First-principles data

Formula	Symmetry	System	Functional	Debye temperature from elastic constants [K]
Ga₆AlN₂P₅	Cm	-	PET-OMat-S (machine-learned potential)	462.4
NbAuGa	P-6m2	-	r²SCAN	309.3
VWB₄	Pmmm	-	HSE	769.9
ScGaB₂O₆	R-3	-	GGA-PBEsol	749.9
PbSiGe₂	Pmm2	on the lattice of SnSiGe2	GGA-PBEsol	251.0
PbGeAs₂O₈	C2/m	on the lattice of BaGeAs2O8	GGA-PBEsol	349.4
BaPb	P-1	-	r²SCAN	142.6
NiTi2Te4	C2/m	-	GGA-PBEsol	284.6
W₂GaC	R3m	-	HSE	400.1
MgYNO	Pca2₁	-	GGA-PBEsol	606.5
ordered MgS₀.₂₅Te₀.₇₅	P3m1	-	GAM	217.6
MgMnCoPt	F-43m	-	r²SCAN	331.3
Y₈C₂BiSb₃	Amm2	-	GGA-PBEsol	260.6
La3Al2In4	C2/m	-	r²SCAN	257.1
HfMo₅	Cmmm	on the lattice of TiMo5	GGA-PBEsol	426.3
TaNi₂Mo₈	C2/m	-	GGA-PBEsol	372.2
Co₅Ti₆	Immm	-	GGA-PBEsol	395.7
DyCuPb	F-43m	-	GGA-PBEsol	203.9
Al₂BP₂As	I-4m2	-	GGA-PBEsol	524.1
mercury tetraborate	Cmcm	-	r²SCAN	695.4
Al₃Te₂Se₂	C2/m	-	GGA-PBEsol	284.5
LiSeO₄	P-1	-	GGA-PBEsol	337.8
Ir₂PtMn	Pmmm	-	MACE-MPA-0 (machine-learned potential)	342.8
Ta2WAl	P4/mmm	-	r²SCAN	335.3